First-principles data

We ran r²SCAN on the (100) surface of Fe2PdAl2B2 (Cmmm) (4.3 Å film) and found that its WF is 4.5 eV.
We ran r2SCAN+D3(BJ) on the (1 0 1) facet of AgSn intermetallic (I4/m) (8.9 Å slab) and found that its WF is 4.3 eV.
We ran optPBE-vdW on a (110) film of Pd4AuCu (about 12 Å thick) and found that its WF is 5.4 eV.
We ran r²SCAN on a (110) film of Zr5NO2 (about 10 Å thick (on the ordered crystal's own axes), with S for the outermost O) and found that its WF is 3.3 eV.
When the (1 0 0) facet of CaZn₂GaAl intermetallic (I4̄m2) (6.1 Å slab) is calculated with r²SCAN, the WF is 3.8 eV.
We ran r²SCAN on the (1 0 0) Sc₄AsS₃ surface (I4/mmm) (10.4 Å slab) and found that its WF is 3.0 eV.
We ran GGA-PBEsol on the (001) surface of YZn2Ge2 (Cmcm) (6.0 Å film) and found that its WF is 4.2 eV.
When the (1 0 1) Mo₄BSi surface (P4/mcc) (9.2 Å slab) is calculated with r2SCAN+SOC, the WF is 4.2 eV.
When the (1 0 1) facet of niobium zinc silicide (Nb₄ZnSi) (P4/mcc) (3.9 Å slab) is calculated with HSE06, the WF is 4.1 eV.
We ran SG4 on the (0001) surface of Pt2Au (P-3m1) (7.0 Å film) and found that its WF is 5.9 eV.
When a film, in (101̄0) orientation, of Pt (approximately 10 Å thick) is calculated with r²SCAN, the WF is 5.6 eV.
When the (1 1 0) facet of Sc₈RuCu₂ intermetallic (C2/m) (4.5 Å slab) is calculated with GGA-PBEsol, the WF is 3.0 eV.
We ran vdW-DF-cx on the (0 1 0) Sn₂InPd₂RhY₃ surface (Amm2) (19.9 Å slab) and found that its WF is 3.0 eV.
We ran rMS-RPBEl on the (1 1 0) facet of lithium magnesium platinum antimonide (LiMgPtSb) (F4̄3m) (4.6 Å slab) and found that its WF is 3.4 eV.
When the (11-20) surface of CoNiCu2 (R3m) (6.2 Å film) is calculated with HISS, the WF is 4.2 eV.
We ran HSE12s on the (1 1 0) facet of Ag₈Ga intermetallic (I4/mmm) (12.1 Å slab) and found that its WF is 4.0 eV.
We ran LDA on the (101̄0) C14 Laves phase Tc₂Sc surface (P6₃/mmc) (9.0 Å slab) and found that its WF is 3.4 eV.
When the (1 1 0) facet of zirconium ruthenium palladium silicide (Zr₂Ru₃PdSi₃) (Amm2) (7.1 Å slab) is calculated with GGA-PBEsol, the WF is 4.3 eV.
When the (1 0 0) Ni₂CaSiAs surface (I4mm) (7.9 Å slab) is calculated with r²SCAN, the WF is 4.1 eV.
When the (110) surface of MgZr2Rh (P4mm) (4.6 Å film) is calculated with GGA-PBEsol, the WF is 3.7 eV.
When the (101̄0) facet of Ba₂Al intermetallic (P6̄2m) (15.2 Å slab) is calculated with HSE06, the WF is 2.1 eV.
We ran WC on the (101) surface of La3ZnIn2 (P4/mmm) (10.8 Å film) and found that its WF is 2.6 eV.
We ran r²SCAN on the (0 0 1) facet of magnesium silver fluoride (MgAgF₄) (P2₁/c) (10.8 Å slab) and found that its WF is 7.2 eV.
We ran HSE06 on the (101) surface of Ru4PdSi5 (P4/mmm) (11.4 Å film) and found that its WF is 4.6 eV.